Simulation summary

NaCl-type BiLa by DFT (r2SCAN) -> density 7.82 g/cm³, energy above competing phases -269 meV/atom, cohesive energy 4.42 eV/atom, states at Fermi level 0.07 per eV per atom
BiInSn (I4$_1$md) by r2SCAN+rVV10 -> density 6.59 g/cm³, energy above competing phases 66 meV/atom, cohesive energy 2.85 eV/atom, states at Fermi level 0.13 per eV per atom
Bi$_6$O$_{12}$V (R$\bar{3}$) by DFT (r2SCAN) -> density 8.90 g/cm³, energy above competing phases 103 meV/atom, cohesive energy 4.19 eV/atom, states at Fermi level 0.43 per eV per atom
AlCaGaSe$_4$ (I$\bar{4}$) by DFT (r2SCAN) -> density 4.04 g/cm³, energy above competing phases 43 meV/atom, cohesive energy 3.91 eV/atom
PdY (Pnma) by DFT (r2SCAN) -> density 7.28 g/cm³, energy above competing phases -63 meV/atom, cohesive energy 5.04 eV/atom, states at Fermi level 0.67 per eV per atom
Cu$_3$Li$_2$ (P$\bar{1}$) by DFT (r2SCAN) -> density 5.16 g/cm³, energy above competing phases 16 meV/atom, cohesive energy 2.99 eV/atom, states at Fermi level 0.30 per eV per atom
rhombohedral GaLaO$_3$ (R$\bar{3}$c) by DFT (r2SCAN) -> density 7.21 g/cm³, energy above competing phases -13 meV/atom, cohesive energy 6.00 eV/atom [expt.: GaLaO3 (perovskite, Pnma): density 7.208 g/cm³ (from unit-cell volume)]
La$_2$O$_2$Te (I4/mmm) by DFT (r2SCAN) -> density 6.47 g/cm³, energy above competing phases -220 meV/atom, cohesive energy 6.46 eV/atom
NiO$_6$V$_2$ (C2/m) by r2SCAN+U -> density 4.29 g/cm³, energy above competing phases 11 meV/atom
K$_3$O$_4$Pd$_2$ (Cmcm) by DFT (r2SCAN) -> density 4.12 g/cm³, energy above competing phases -40 meV/atom, cohesive energy 3.62 eV/atom, states at Fermi level 0.32 per eV per atom
B$_4$ScTa (Immm) by DFT (r2SCAN) -> density 7.96 g/cm³, energy above competing phases -23 meV/atom, cohesive energy 7.07 eV/atom, states at Fermi level 0.11 per eV per atom
BiSb3Te6 (R3m) by r2SCAN+rVV10 -> density 6.66 g/cm³, energy above competing phases -3 meV/atom, cohesive energy 2.76 eV/atom
ZrGa2-type Al$_2$Ti by DFT (r2SCAN) -> density 3.59 g/cm³, energy above competing phases -17 meV/atom, cohesive energy 4.42 eV/atom, states at Fermi level 0.36 per eV per atom [expt.: Al2Ti (I41/amd): density 3.512 g/cm³ (X-ray density)]
Al$_2$CoMn (I4/mmm) by DFT (r2SCAN) -> density 5.56 g/cm³, energy above competing phases 80 meV/atom, cohesive energy 4.14 eV/atom, states at Fermi level 0.40 per eV per atom
MgPdF6 (Fm-3m) by DFT (r2SCAN) -> density 3.49 g/cm³, energy above competing phases 52 meV/atom, cohesive energy 3.69 eV/atom [expt.: MgPdF6 (LiSbF6 type, R-3): density 4.21 g/cm³ (X-ray)]
Nb2Cr2C3 (C2/m) by DFT (r2SCAN) -> density 6.90 g/cm³
Cu2In2TeS3 (C2) by DFT (r2SCAN) -> density 5.19 g/cm³, energy above competing phases 29 meV/atom, cohesive energy 3.50 eV/atom
rock-salt SrSe (Fm-3m) by r2SCAN+rVV10 -> density 4.55 g/cm³, energy above competing phases -511 meV/atom, cohesive energy 4.71 eV/atom [expt.: density 4.54 g/cm³, cohesive energy 776 kJ/mol (heats of formation)]
Ni$_2$Sn$_2$U (I4/mmm) by DFT (r2SCAN) -> density 9.93 g/cm³, energy above competing phases 69 meV/atom, cohesive energy 4.50 eV/atom, states at Fermi level 0.50 per eV per atom
Ag$_6$F$_{12}$Tl (R$\bar{3}$) by DFT (r2SCAN) -> density 6.24 g/cm³, energy above competing phases 18 meV/atom, cohesive energy 2.99 eV/atom
Ni3RhSi4 (Pm) by DFT (r2SCAN) -> density 6.53 g/cm³, energy above competing phases 2 meV/atom, cohesive energy 5.31 eV/atom, states at Fermi level 0.24 per eV per atom
Nb$_6$RbSe$_8$ (P$\bar{3}$) by r2SCAN+rVV10 -> density 6.79 g/cm³, energy above competing phases -55 meV/atom, cohesive energy 5.31 eV/atom, states at Fermi level 0.15 per eV per atom
Ag$_2$Ga$_9$Mg$_3$ (Immm) by DFT (r2SCAN) -> density 6.04 g/cm³, energy above competing phases 48 meV/atom, cohesive energy 2.66 eV/atom, states at Fermi level 0.29 per eV per atom
Ir$_2$Si$_2$Sr (I4/mmm) by DFT (r2SCAN) -> density 9.83 g/cm³, energy above competing phases -122 meV/atom, cohesive energy 6.02 eV/atom, states at Fermi level 0.24 per eV per atom